Computed values

formula & symmetry & method & result \\
\hline
La4AuSe2S & P2/m & r²SCAN+rVV10 & 5d-projected local density of states at the Fermi level per eV per lanthanum atom 1.10; 4f-projected local density of states at the Fermi level per eV per lanthanum atom 0.15; 5d-projected local density of states at the Fermi level per eV per gold atom 0.067; 4p-projected local density of states at the Fermi level per eV per selenium atom 0.13; 3p-projected local density of states at the Fermi level per eV per sulfur atom 0.054 \\
Zn2Au8Si & Cm & r²SCAN & 5d-projected local density of states at the Fermi level per eV per gold atom 0.057; 3d-projected local density of states at the Fermi level per eV per zinc atom 0.003; 3p-projected local density of states at the Fermi level per eV per silicon atom 0.22 \\
MgPdAuSn & F-43m & r²SCAN & 4d-projected local density of states at the Fermi level per eV per palladium atom 0.16; 5d-projected local density of states at the Fermi level per eV per gold atom 0.062; 5s-projected local density of states at the Fermi level per eV per tin atom 0.12; 5p-projected local density of states at the Fermi level per eV per tin atom 0.40 \\
Ti6FeS12 & C2/m & r²SCAN & 3d-projected local density of states at the Fermi level per eV per iron atom 0.47; 3d-projected local density of states at the Fermi level per eV per titanium atom 0.61; 3p-projected local density of states at the Fermi level per eV per sulfur atom 0.058 \\
Zn3Ir & I4/mmm & r²SCAN & 5d-projected local density of states at the Fermi level per eV per iridium atom 0.49; 3d-projected local density of states at the Fermi level per eV per zinc atom 0.010 \\
Co2LaC2 & I4/mmm & r²SCAN & 5d-projected local density of states at the Fermi level per eV per lanthanum atom 0.75; 4f-projected local density of states at the Fermi level per eV per lanthanum atom 0.12; 3d-projected local density of states at the Fermi level per eV per cobalt atom 0.40; 2p-projected local density of states at the Fermi level per eV per carbon atom 0.15 \\
ScYLa2Sb4 & P2/m & r²SCAN+rVV10 & 5d-projected local density of states at the Fermi level per eV per lanthanum atom 0.13; 4f-projected local density of states at the Fermi level per eV per lanthanum atom 0.030; 4d-projected local density of states at the Fermi level per eV per yttrium atom 0.10; 3d-projected local density of states at the Fermi level per eV per scandium atom 0.11; 5s-projected local density of states at the Fermi level per eV per antimony atom 0.00; 5p-projected local density of states at the Fermi level per eV per antimony atom 0.085 \\
RhMn2Se4 & Cm & r²SCAN & 3d-projected local density of states at the Fermi level per eV per manganese atom 0.33; 4d-projected local density of states at the Fermi level per eV per rhodium atom 0.20; 4p-projected local density of states at the Fermi level per eV per selenium atom 0.32 \\
Zn3NiSr3 & C2/m & r²SCAN & 4d-projected local density of states at the Fermi level per eV per strontium atom 0.77; 3d-projected local density of states at the Fermi level per eV per nickel atom 0.48; 3d-projected local density of states at the Fermi level per eV per zinc atom 0.006 \\
Ga4NiCo2 & I4/mmm & r²SCAN & 3d-projected local density of states at the Fermi level per eV per cobalt atom 0.72; 3d-projected local density of states at the Fermi level per eV per nickel atom 0.40; 4s-projected local density of states at the Fermi level per eV per gallium atom 0.028; 4p-projected local density of states at the Fermi level per eV per gallium atom 0.22 \\
Nd3Te4 & I-43d & r²SCAN+rVV10 & 5d-projected local density of states at the Fermi level per eV per neodymium atom 1.28; 5s-projected local density of states at the Fermi level per eV per tellurium atom 0.024; 5p-projected local density of states at the Fermi level per eV per tellurium atom 0.11 \\
La6Sb2Se3S & C2/m & r²SCAN+rVV10 & 5d-projected local density of states at the Fermi level per eV per lanthanum atom 0.60; 4f-projected local density of states at the Fermi level per eV per lanthanum atom 0.13; 5s-projected local density of states at the Fermi level per eV per antimony atom 0.002; 5p-projected local density of states at the Fermi level per eV per antimony atom 0.092; 4p-projected local density of states at the Fermi level per eV per selenium atom 0.052; 3p-projected local density of states at the Fermi level per eV per sulfur atom 0.046 \\